- MoSi2-type Au₂Al (I4/mmm, No. 139): r2SCAN shear modulus G 30 GPa, modulus of elasticity 85 GPa
- tetragonal K₂CuPdCl₅ (P4/mmm, No. 123): r2SCAN shear modulus G 10 GPa, modulus of elasticity 27 GPa
- orthorhombic Gd₂Au₃Bi₃ (Imm2, No. 44): r2SCAN shear modulus G 25 GPa, modulus of elasticity 67 GPa
- TiTaBe2B2 (P63/mmc): r2SCAN shear modulus G 207.7 GPa, modulus of elasticity 472 GPa
- hexagonal LaAuCd (P6̄2m, No. 189): r2SCAN shear modulus G 23 GPa, modulus of elasticity 63 GPa
- rhombohedral NaSnF₃ (sodium trifluorostannate) (R3̄, No. 148): r2SCAN shear modulus G 6.8 GPa, modulus of elasticity 16 GPa
- La2MgMnO6 (P21/c): r²SCAN+U shear modulus G 90 GPa, modulus of elasticity 227 GPa
- orthorhombic ScTiBeSi₂ (Cmcm, No. 63): r2SCAN shear modulus G 90 GPa, modulus of elasticity 217 GPa
- hexagonal Th₃Ni₂RuAl₃ (P6̄2m, No. 189): r2SCAN shear modulus G 43 GPa, modulus of elasticity 114 GPa
- orthorhombic LiScSiO₄ (Cmcm, No. 63): r2SCAN shear modulus G 83 GPa, modulus of elasticity 209 GPa
- Ca6PbBiO2 (Fm-3m): r2SCAN shear modulus G 38.2 GPa, modulus of elasticity 94 GPa
- cubic LiF (lithium fluoride) (Fm3̄m, No. 225): PBE shear modulus G 46 GPa, modulus of elasticity 113 GPa; vs lab value: shear modulus = 45 GPa, Young's modulus = 91 GPa
- rhombohedral AcCuO₂ (R3̄m, No. 166): r²SCAN+rVV10 shear modulus G 23 GPa, modulus of elasticity 64 GPa
- orthorhombic CaHfO₂(OH)₂ (P2₁2₁2, No. 18): r²SCAN+rVV10 shear modulus G 62 GPa, modulus of elasticity 158 GPa
- hexagonal TaFe₃B₂ (P6/mmm, No. 191): PBE shear modulus G 131 GPa, modulus of elasticity 339 GPa
- orthorhombic GdCoZnGa₃ (Cmcm, No. 63): r²SCAN+rVV10 shear modulus G 55 GPa, modulus of elasticity 140 GPa
- rhombohedral RbBiS₂ (R3̄m, No. 166): r²SCAN+rVV10 shear modulus G 25 GPa, modulus of elasticity 63 GPa
- trigonal ScTiVMoC₄ (P3m1, No. 156): r2SCAN shear modulus G 146 GPa, modulus of elasticity 370 GPa
- cubic SrMnO₃ (strontium manganite) (Pm3̄m, No. 221): r²SCAN+U shear modulus G 128.6 GPa, modulus of elasticity 314 GPa
- rhombohedral CrAsO₃ (chromium(III) arsenite) (R3̄, No. 148): r²SCAN+rVV10 shear modulus G 31 GPa, modulus of elasticity 78 GPa
- tetragonal Cr₂NiBe₂ (I4/mmm, No. 139): r2SCAN shear modulus G 75 GPa, modulus of elasticity 186 GPa
- hexagonal MgMoN₂ (P6₃/mmc, No. 194): r2SCAN shear modulus G 188 GPa, modulus of elasticity 453 GPa
- TaGe2 (P6222): PBE shear modulus G 104 GPa, modulus of elasticity 254 GPa
- orthorhombic copper monotelluride: r²SCAN+rVV10 shear modulus G 16 GPa, modulus of elasticity 41 GPa